| Compound | Case | Method | d(Ti–Cl) for the bond broken by the reaction [Å] | Mayer bond order (MBO) of the Ti–Cl bond cleaved during the reaction | d(H–N) for the bond broken by the reaction [Å] | Mayer bond order (MBO) of the H–N bond cleaved during the reaction | d(Ti–N) for the bond formed by the reaction [Å] | Mayer bond order (MBO) of the Ti–N bond created during the reaction |
|---|---|---|---|---|---|---|---|---|
| intermediate of the gas-phase protolysis Ti(N(CH3)2)2Cl2 + N2H4 → Ti(N(CH3)2)2(NH2NH)Cl + HCl | spin singlet, having only the reactant's H-N and the product's Ti-N among the reacting bonds | ωB97X-D3(BJ) | 4.03 | 0.00 | 1.06 | 0.82 | 2.10 | 1.06 |